{"formula": "freestanding (001)-oriented ZrO2 thin film 2 cation layers thick, cut from the ferroelectric orthorhombic Pca2_1 phase", "case": "[001] polar axis, F⁻ ions added on the positive face and oxygen replaced with fluorine on the negative, 1 per face per 27 Å², face polarity from the unrelaxed cut", "xc": "r2SCAN+rVV10", "remark": "not checked against measurements; the film left that phase as it relaxed, and what it became depends on the search", "mean cation–F bond length for 2-coordinate F on the negatively polarized surface [Å]": 2.14, "mean Bader charge on F atoms coordinated to 2 cations on the negatively poled surface [e]": -0.76, "mean cation–O bond length for 2-coordinate O on the negatively polarized surface [Å]": 1.97, "mean Bader charge on O atoms coordinated to 2 cations on the negatively poled surface [e]": -1.20, "mean cation–O bond length for 3-coordinate O on the negatively polarized surface [Å]": 2.12, "mean Bader charge on O atoms coordinated to 3 cations on the negatively poled surface [e]": -1.32}